Calculated properties

4H-SiC (P63mc), C on Si's site next to interstitial H, 4H polytype, charge 0, spin 1/2, on the hexagonal site of Si, about Cs symmetry, nucleus: C with 4 Si at 1.88 to 1.89 Å, 4.35 Å from the atom with the most spin, mean of 2 alike; DD-PBE0 on HSE06 geometries; isotropic ¹³C hyperfine coupling a: 20.3 MHz; axial ¹³C hyperfine coupling b (A∥ = a + 2b): 1.68 MHz; net spin on the atom (in its Voronoi cell): 0.018 electrons
cubic diamond (C), C_i-C_i complex, charge +1, spin 1/2, about C2h symmetry, nucleus: C with 4 C at 1.33 to 1.54 Å, 1.33 Å from the atom with the most spin, mean of 4 alike; DD-PBE0 on HSE06 geometries; isotropic ¹³C hyperfine coupling a: -10.2 MHz; axial ¹³C hyperfine coupling b (A∥ = a + 2b): -2.15 MHz; net spin on the atom (in its Voronoi cell): 0.010 electrons